Calculated properties

Calculations on CuNiF2 (R-3m) with r2SCAN+U+rVV10 (remark: has imaginary modes) yield a most imaginary phonon frequency of -82 cm-1.
With HSE06 + SOC, we obtain for hole carriers in barium disilicate (BaSi2O5) (Pnma) a Seebeck coefficient at 600 K (doping 1e+18 per cm³) of 818 μV/K, a Seebeck coefficient at 600 K (doping 1e+19 per cm³) of 620 μV/K, a Seebeck coefficient at 600 K (doping 1e+20 per cm³) of 422 μV/K and a Seebeck coefficient at 600 K (doping 1e+21 per cm³) of 224 μV/K.
Calculations on delta-aluminum oxyhydroxide (Pmn21) with DFT (r2SCAN) yield a rms displacement along one axis at 0 K (Al) of 0.042 Å, a rms displacement along one axis at 0 K (O) of 0.049 Å and a rms displacement along one axis at 0 K (H) of 0.111 Å.
Calculations on Hg2Ge2AsP3 (C2) with r2SCAN + SOC (remark: The undoped crystal's own electrons and holes change the coefficient by 10 μV/K or more up to 10¹⁸ per cm³ at 300 K, up to 10¹⁹ at 600 K and up to 10¹⁹ at 900 K, and the second set's often at heavier doping and lower temperature too. Those values, of which some even have their sign reversed, hang on the gap, and on giving electrons and holes the same relaxation time. r2SCAN usually makes a gap too narrow. HSE06 gives these bands a gap of 0.49 eV) yield a undoped Seebeck coefficient with scattering by density of states (300 K) of -155 μV/K, a undoped Seebeck coefficient with scattering by density of states (600 K) of -81 μV/K and a undoped Seebeck coefficient with scattering by density of states (900 K) of -56 μV/K.